[r2SCAN meta-GGA] MgTi2SnO6 (space group R-3, no. 148): ρ = 4.16 g/cm3, formation energy ΔEcp relative to the most competing phases = 16 meV/atom, cohesion energy = 6.02 eV atom⁻¹
[r²SCAN+rVV10] Hg3ReO6 (space group P-1): ρ = 8.45 g/cm3, cohesion energy = 3.73 eV atom⁻¹
[r2SCAN meta-GGA] Li3RhIn2 (space group Cmmm, no. 65): ρ = 5.71 g/cm3, formation energy ΔEcp relative to the most competing phases = 108 meV/atom, density of states at the Fermi level = 0.38 per eV per atom
[r2SCAN meta-GGA] orthorhombic CuGeO3 (space group Pmma): ρ = 5.03 g/cm3, formation energy ΔEcp relative to the most competing phases = 33 meV/atom, cohesion energy = 4.62 eV atom⁻¹; vs experiment: density 5.1 g/cm³ (300 K)
[r²SCAN+rVV10] Cs3(SeO4)F (space group P-43m): ρ = 4.33 g/cm3, formation energy ΔEcp relative to the most competing phases = 36 meV/atom, cohesion energy = 3.80 eV atom⁻¹
[r2SCAN meta-GGA] CsRu(PO4)2 (space group P-3): ρ = 3.78 g/cm3, cohesion energy = 5.04 eV atom⁻¹
[r2SCAN meta-GGA] La5In3Br (space group P63/mcm, no. 193): ρ = 6.37 g/cm3, cohesion energy = 3.97 eV atom⁻¹, density of states at the Fermi level = 0.87 per eV per atom
[DFT (PBE)] marcasite-type MnSb2: ρ = 7.44 g/cm3, formation energy ΔEcp relative to the most competing phases = 11 meV/atom, cohesion energy = 3.09 eV atom⁻¹, density of states at the Fermi level = 0.76 per eV per atom
[r²SCAN+rVV10] PtI4 (space group Fdd2, no. 43): ρ = 6.97 g/cm3, formation energy ΔEcp relative to the most competing phases = 118 meV/atom, cohesion energy = 2.44 eV atom⁻¹, density of states at the Fermi level = 0.78 per eV per atom; vs experiment: PtI4 (phase not stated): density 6.064 g/cm³ (298 K), cohesive energy 2.22 eV per atom (heats of formation)
[r2SCAN meta-GGA] CmF3 (space group P63/mmc, no. 194): ρ = 9.80 g/cm3, formation energy ΔEcp relative to the most competing phases = 34 meV/atom, cohesion energy = 5.84 eV atom⁻¹
[r2SCAN meta-GGA] La4LuS4Cl (space group R-3m, no. 166), NSP calculation: ρ = 6.15 g/cm3, cohesion energy = 5.56 eV atom⁻¹, density of states at the Fermi level = 0.49 per eV per atom
[r²SCAN+rVV10] Bi2TiO5 (space group I4mm, no. 107): ρ = 6.76 g/cm3, cohesion energy = 4.98 eV atom⁻¹
[r²SCAN+rVV10] jeppeite (K2Ti6O13): ρ = 3.61 g/cm3, formation energy ΔEcp relative to the most competing phases = -21 meV/atom, cohesion energy = 6.50 eV atom⁻¹; vs experiment: density 3.3 g/cm³ (single crystal, whisker)
[r2SCAN meta-GGA] Li3Mn5N4 (space group Cm): ρ = 4.29 g/cm3, formation energy ΔEcp relative to the most competing phases = 92 meV/atom, cohesion energy = 3.81 eV atom⁻¹, density of states at the Fermi level = 0.12 per eV per atom
[r²SCAN+U] CsMn2F6 (space group Imma, no. 74): ρ = 3.97 g/cm3, formation energy ΔEcp relative to the most competing phases = -11 meV/atom
[r2SCAN meta-GGA] ScRu4Si3 (space group P4/mmm, no. 123): ρ = 8.44 g/cm3, cohesion energy = 6.17 eV atom⁻¹, density of states at the Fermi level = 0.17 per eV per atom
[r2SCAN meta-GGA] YOs (space group Pm-3m): ρ = 11.77 g/cm3, cohesion energy = 6.12 eV atom⁻¹, density of states at the Fermi level = 1.059 per eV per atom
[r²SCAN+rVV10] La2CuAuSe4 (space group P2/c, no. 13): ρ = 7.34 g/cm3, formation energy ΔEcp relative to the most competing phases = 34 meV/atom, cohesion energy = 4.91 eV atom⁻¹
[DFT (PBE)] Sc2NiB6 (space group Pmma, no. 51): ρ = 4.26 g/cm3, formation energy ΔEcp relative to the most competing phases = 17 meV/atom, cohesion energy = 6.25 eV atom⁻¹, density of states at the Fermi level = 0.39 per eV per atom
[r²SCAN+rVV10] ReOF5 (space group P-1, no. 2): ρ = 5.32 g/cm3, formation energy ΔEcp relative to the most competing phases = -47 meV/atom, cohesion energy = 4.45 eV atom⁻¹
[r2SCAN meta-GGA] BaWON2 (space group P31, no. 144): ρ = 8.65 g/cm3, cohesion energy = 6.05 eV atom⁻¹
[r²SCAN+rVV10] Ag2MnO2 (space group C2/m, no. 12): ρ = 7.75 g/cm3, formation energy ΔEcp relative to the most competing phases = 64 meV/atom, cohesion energy = 4.28 eV atom⁻¹, density of states at the Fermi level = 0.33 per eV per atom
[r2SCAN meta-GGA] Na2Ag4Se2S (space group P-6m2, no. 187): ρ = 5.54 g/cm3, cohesion energy = 2.92 eV atom⁻¹
[r2SCAN meta-GGA] CaCd2P2 (space group P-3m1, no. 164): ρ = 4.84 g/cm3, formation energy ΔEcp relative to the most competing phases = -102 meV/atom, cohesion energy = 2.92 eV atom⁻¹; vs experiment: density 4.87 g/cm³ (CaAl2Si2 type, X-ray density, X-ray diffraction)
[r2SCAN meta-GGA] ZnBeS2 (space group F-43m, no. 216): ρ = 3.38 g/cm3, formation energy ΔEcp relative to the most competing phases = 51 meV/atom, cohesion energy = 3.85 eV atom⁻¹
[r2SCAN meta-GGA] Cs3InO3 (space group C2/m, no. 12): ρ = 5.26 g/cm3, formation energy ΔEcp relative to the most competing phases = 8 meV/atom, cohesion energy = 3.37 eV atom⁻¹
[r²SCAN+U] Fe2VO5 (space group Cmc21, no. 36): ρ = 4.48 g/cm3, formation energy ΔEcp relative to the most competing phases = 45 meV/atom
[r²SCAN+U] SrCrO2 (space group P4/mmm, no. 123): ρ = 5.22 g/cm3
[r²SCAN+rVV10] NiTa2Se5 (space group Cmcm): ρ = 7.65 g/cm3, formation energy ΔEcp relative to the most competing phases = -25 meV/atom, cohesion energy = 5.22 eV atom⁻¹, density of states at the Fermi level = 0.18 per eV per atom
[r2SCAN meta-GGA] Rb2Sr(O2)2 (space group I-42d, no. 122): ρ = 4.03 g/cm3, formation energy ΔEcp relative to the most competing phases = 1 meV/atom, cohesion energy = 3.66 eV atom⁻¹
[r2SCAN meta-GGA] YNiIr2Si2 (space group Imma): ρ = 10.76 g/cm3, formation energy ΔEcp relative to the most competing phases = 24 meV/atom, cohesion energy = 6.37 eV atom⁻¹, density of states at the Fermi level = 0.31 per eV per atom
[r²SCAN+U] AgPdCrF6 (space group P2/m): ρ = 4.91 g/cm3, formation energy ΔEcp relative to the most competing phases = 72 meV/atom